Simulation summary

| compound | system | method | effective number of nearest neighbors of Sc | mean bond length of scandium atoms [Å] | effective number of nearest neighbors of Zr | mean bond length of zirconium atoms [Å] | effective number of nearest neighbors of O | mean bond length of oxygen atoms [Å] |
|---|---|---|---|---|---|---|---|---|
| polar orthorhombic ZrO2 (space group 29) with cation-site Sc at 6.25% and compensating O vacancies on 1.56% of the O sublattice | (001) film, εxx = εyy = -1%, single SQS cell (Zr30Sc2O63) | r2SCAN+rVV10 | 6.3 | 2.131 | 6.7 | 2.135 | 3.4 | 2.134 |